{"formula": "Ba3Pt4In2Ga2", "sg": "P-3m1", "xc": "DFT (r2SCAN)", "resistivity × MFP, worst axis [×10⁻¹⁶ Ω m²]": 32.4}
{"formula": "CsCoCl3·2H2O", "sg": "Pcca", "xc": "r2SCAN+U", "maximum integrated spin magnetization within an atomic sphere [μ_B]": 2.61, "energy change from the most favourable altermagnetic order to the most favourable competing order [meV per magnetic atom]": 0.0, "measured": "ordered moment 2.5 μB (for Co, neutron scattering)"}
{"formula": "Ba3RuN3", "sg": "Cmcm", "case": "99Ru Mössbauer spectrum", "xc": "DFT (r2SCAN)", "ruthenium isomer shift referenced to metallic ruthenium [mm/s]": 0.28, "quadrupole coupling eQV_zz at the Ru site [mm/s]": -0.32, "principal EFG component Vzz at the Ru site [×10²¹ V/m²]": -4.11, "asymmetry parameter of the electric field gradient at Ru": 0.40}
{"formula": "Sc2NiIr", "sg": "Fm-3m", "xc": "DFT (r2SCAN)", "shear modulus G [GPa]": 53.2, "E-modulus [GPa]": 142, "negative ratio of transverse to axial strain": 0.34, "density [g/cc]": 8.75, "bulk modulus −V(∂P/∂V) [GPa]": 147, "universal anisotropy index (5G_V/GR + KV/KR − 6)": 0.45}
{"formula": "Rb6AlSb3", "sg": "P2_1/m", "xc": "r2SCAN+rVV10", "hole effective mass at 7° from the c* axis [m_0]": 1.1, "mh* (∥ b) [m_0]": 2.3, "hole effective mass mh* at 7° from [100] [m_0]": 2.4}
{"formula": "RbYZnS3", "sg": "Cmcm", "xc": "r2SCAN+rVV10", "nearest-neighbour Zn–S distance [Å]": 2.30, "nearest-neighbour Y–S distance [Å]": 2.74, "nearest-neighbour Rb–S distance [Å]": 3.34}
{"formula": "BaIrF6", "sg": "R-3", "xc": "DFT (r2SCAN)", "total magnetic moment per atom [μB per atom]": 0.12}
{"formula": "Ag2Cr3TaS8", "sg": "P2221", "xc": "DFT (r2SCAN)", "mean Ag Bader volume [Å³]": 20.9, "mean Cr Bader volume [Å³]": 10.0, "mean Ta Bader volume [Å³]": 12.4, "mean S Bader volume [Å³]": 23.2}
{"formula": "C3H15Cl3MnNO3P", "sg": "P2_1", "xc": "r2SCAN+rVV10", "electron effective mass for density of states calculations [m_0]": 1.9, "CB effective density of states at 300 K [cm^-3]": 6.5e+19, "energy offset of the next same-spin conduction band [eV]": 0.00, "separation between the spin-up and spin-down conduction band minima [eV]": 0.06, "mh* [m_0]": 15, "effective hole mass for density of states calculations [m_0]": 8.4}
{"formula": "ScPaGe2O8", "sg": "I-4m2", "xc": "r2SCAN + spin-orbit coupling", "valence-band spin splitting Δv [meV]": 0.00, "conduction-electron spin splitting [meV]": 37}
{"formula": "ScHfAl2", "sg": "Cmmm", "xc": "DFT (r2SCAN)", "incompressibility [GPa]": 98}
{"formula": "Ba8Bi4O17", "sg": "I4mm", "xc": "hybrid DFT (HSE06)", "computed Eg^dir [eV]": 2.29, "computed band gap with SOC [eV]": 1.61, "computed direct gap Eg,dir with spin-orbit coupling included [eV]": 2.27}
{"formula": "ScCuGa", "sg": "P-6m2", "xc": "DFT (r2SCAN)", "⟨q_Bader⟩(Sc) [e]": 1.56, "⟨q_Bader⟩(Cu) [e]": -0.80, "⟨q_Bader⟩(Ga) [e]": -0.77}
{"formula": "SrSnS2", "sg": "P4/mmm", "xc": "r2SCAN+rVV10", "nearest-neighbour Sn–S distance [Å]": 2.95, "nearest-neighbour Sr–S distance [Å]": 2.95}
{"formula": "Sc3PtGa2Al3", "sg": "P-62m", "xc": "DFT (r2SCAN)", "⟨q_Bader⟩(Sc) [e]": 1.53, "⟨q_Bader⟩(Pt) [e]": -4.04, "⟨q_Bader⟩(Ga) [e]": -2.37, "⟨q_Bader⟩(Al) [e]": 1.39}
{"formula": "C6H8CdCl2N2", "sg": "P2_1/m", "xc": "r2SCAN+rVV10", "energy offset between the first and second valence bands [eV]": 0.19}
{"formula": "CePtSb", "sg": "F-43m", "case": "Sb-121 Mossbauer data", "xc": "r2SCAN+rVV10", "Sb isomer shift δ (vs. InSb) [mm/s]": 0.84, "quadrupole coupling eQV_zz at the Sb site [mm/s]": 0.00}
{"formula": "Ca2GaBr", "sg": "P2_1/m", "xc": "r2SCAN+rVV10", "partial DOS of Ca 3d states at EF per eV and Ca atom": 0.16, "partial DOS of Ga 4s states at EF per eV and Ga atom": 0.010, "partial DOS of Ga 4p states at EF per eV and Ga atom": 0.11, "partial DOS of Br 4p states at EF per eV and Br atom": 0.009}
{"formula": "Eu2VO4(CO3)", "sg": "P-1", "xc": "DFT (r2SCAN)", "mean Eu Bader volume [Å³]": 16.2, "mean V Bader volume [Å³]": 7.5, "mean C Bader volume [Å³]": 2.8, "mean O Bader volume [Å³]": 14.1}
{"formula": "CaTiSi2O7", "sg": "C2", "xc": "DFT (r2SCAN)", "effective mass of electrons at an angle of 23° to the crystallographic c axis [m_0]": 12, "effective electron mass in the b direction [m_0]": 26, "electron m* at 4° relative to [101] [m_0]": 27}
{"formula": "Ti4ZnSbN2", "sg": "P-6m2", "xc": "DFT (r2SCAN)", "⟨q_Bader⟩(Ti) [e]": 1.45, "⟨q_Bader⟩(Zn) [e]": -0.95, "⟨q_Bader⟩(Sb) [e]": -0.97, "⟨q_Bader⟩(N) [e]": -1.95}
{"formula": "CsCuPaTe4", "sg": "P21/m", "xc": "r2SCAN+rVV10", "volume [Å^3/atom]": 32.9}
{"formula": "TaMnRu2", "sg": "Fm-3m", "xc": "DFT (r2SCAN)", "formation energy per atom [eV per atom]": -0.40}
{"formula": "KNF6", "sg": "R-3m", "xc": "DFT (r2SCAN)", "average electron effective mass [m_0]": 1.60}